{"formula": "Li3 Ta1 Te4", "sg": "P-43m", "xc": "the study of doping limits (r2SCAN+rVV10, against HSE06's band edges)", "p-type pinning level E_pin − E_VBM [eV]": 0.55, "n-type doping limit below the CBM [eV]": 0.49, "lower of the two doping limits, each measured into the gap from its band edge [eV]": 0.49}
{"formula": "As1 B2 P1", "sg": "I-42d", "xc": "the study of doping limits (r2SCAN+rVV10, against HSE06's band edges)", "p-type pinning level E_pin − E_VBM [eV]": -0.94, "n-type doping limit below the CBM [eV]": -0.30}
{"formula": "spinel Sn3N4", "sg": "Fd-3m", "xc": "the study of doping limits (r2SCAN+rVV10, against HSE06's band edges)", "p-type pinning level E_pin − E_VBM [eV]": 0.44, "n-type doping limit below the CBM [eV]": -1.95}
{"formula": "Cu1 Nb1 O3", "sg": "C2/m", "xc": "the study of doping limits (r2SCAN, against HSE06's band edges)", "p-type pinning level E_pin − E_VBM [eV]": 0.46, "n-type doping limit below the CBM [eV]": 0.80}
{"formula": "La1 Lu1 Se3", "sg": "Cmcm", "xc": "the study of doping limits (r2SCAN, against HSE06's band edges)", "p-type pinning level E_pin − E_VBM [eV]": -0.70, "n-type doping limit below the CBM [eV]": -1.37, "higher of the two doping limits, each measured into the gap from its band edge [eV]": -0.70}
{"formula": "ordered CdSe0.5S0.5", "sg": "Pmc2_1", "xc": "the study of doping limits (r2SCAN+rVV10, against HSE06's band edges)", "p-type pinning level E_pin − E_VBM [eV]": -0.10, "n-type doping limit below the CBM [eV]": -0.84}
{"formula": "chalcopyrite CdGeP2", "xc": "the study of doping limits (r2SCAN+rVV10, against HSE06's band edges)", "p-type pinning level E_pin − E_VBM [eV]": -0.10, "n-type doping limit below the CBM [eV]": 0.09}
{"formula": "spinel Y2CdSe4", "xc": "the study of doping limits (r2SCAN+rVV10, against HSE06's band edges)", "p-type pinning level E_pin − E_VBM [eV]": 0.23, "n-type doping limit below the CBM [eV]": -0.81}
{"formula": "Cs2ZnO2", "sg": "I4/mmm", "xc": "the study of doping limits (r2SCAN, against HSE06's band edges)", "p-type pinning level E_pin − E_VBM [eV]": 0.57, "n-type doping limit below the CBM [eV]": -0.19}
{"formula": "Sr3Sn4Se7", "sg": "P1", "xc": "the study of doping limits (r2SCAN+rVV10, against HSE06's band edges)", "p-type pinning level E_pin − E_VBM [eV]": -0.62, "n-type doping limit below the CBM [eV]": 0.70}
{"formula": "I1 La3 O4", "sg": "P4/mmm", "xc": "the study of doping limits (r2SCAN+rVV10, against HSE06's band edges)", "p-type pinning level E_pin − E_VBM [eV]": 1.02, "n-type doping limit below the CBM [eV]": -0.91}
{"formula": "Ag3 S4 Ta1", "sg": "P-43m", "xc": "the study of doping limits (r2SCAN+rVV10, against HSE06's band edges)", "p-type pinning level E_pin − E_VBM [eV]": 0.08, "n-type doping limit below the CBM [eV]": 1.11, "lower of the two doping limits, each measured into the gap from its band edge [eV]": 0.08}
{"formula": "Li1 Na1 S1", "sg": "P4/nmm", "xc": "the study of doping limits (r2SCAN, against HSE06's band edges)", "p-type pinning level E_pin − E_VBM [eV]": -0.07, "n-type doping limit below the CBM [eV]": 0.41}
{"formula": "wurtzite CuI", "sg": "P63mc", "xc": "the study of doping limits (r2SCAN, against HSE06's band edges)", "p-type pinning level E_pin − E_VBM [eV]": -0.54, "n-type doping limit below the CBM [eV]": 2.22}
{"formula": "Ce1 O4 Sr2", "sg": "Pbam", "xc": "the study of doping limits (r2SCAN, against HSE06's band edges)", "p-type pinning level E_pin − E_VBM [eV]": 1.19, "n-type doping limit below the CBM [eV]": 0.00}
{"formula": "Al1 Ba3 P3", "sg": "Cmce", "xc": "the study of doping limits (r2SCAN+rVV10, against HSE06's band edges)", "p-type pinning level E_pin − E_VBM [eV]": -0.08, "n-type doping limit below the CBM [eV]": -0.39}
{"formula": "chalcopyrite In0.5Ga0.5P", "xc": "the study of doping limits (r2SCAN+rVV10, against HSE06's band edges)", "p-type pinning level E_pin − E_VBM [eV]": -0.50, "n-type doping limit below the CBM [eV]": -0.25}
{"formula": "Ba1 Ca1 Sn1", "sg": "Pnma", "xc": "the study of doping limits (r2SCAN, against HSE06's band edges)", "p-type pinning level E_pin − E_VBM [eV]": -0.73, "n-type doping limit below the CBM [eV]": -0.84}
{"formula": "Ba2 Cu1 O4 Sc1", "sg": "P4/mmm", "xc": "the study of doping limits (r2SCAN, against HSE06's band edges)", "p-type pinning level E_pin − E_VBM [eV]": 0.48, "n-type doping limit below the CBM [eV]": 0.70}